Calculated properties

In₂S₃ bilayer (α-In₂Se₃ type) with the upper layer fourfold side down on the lower layer fourfold side up, sliding from AcBbA BcCaB to AcBbA CaAbC, strain: -4% biaxial, stacking order: bottom → top, anions: uppercase / r2SCAN+rVV10 (remark: not checked against measurements; a layer's own planes slip at some shifts, so it may keep its form only by symmetry) / lattice parameter fixed to that of the isolated monolayer at the same strain 3.713 Å / change in electrostatic potential difference across the slab (vacuum above minus vacuum below) -4.8 mV / switchable out-of-plane polarization P_2D (half the absolute change in dipole per area) 0.021 pC/m / interlayer binding energy 15.80 meV Å⁻² / critical shear stress for interlayer sliding 288 MPa